We ran detailed balance with unit sticking on r²SCAN+rVV10//rev-vdW-DF2 on MoCp2Cl2 adsorbed on Mo(110) (remark: the same calculation in rev-vdW-DF2 missed its lab check on binding energies; some starts fell apart, so it may be short-lived) and found that its log₁₀ of the desorption rate coefficient in s⁻¹ at 200 °C is -22.1, its log₁₀ of the desorption rate coefficient in s⁻¹ at 300 °C is -15.1 and its log₁₀ of the desorption rate coefficient in s⁻¹ at 400 °C is -10.3.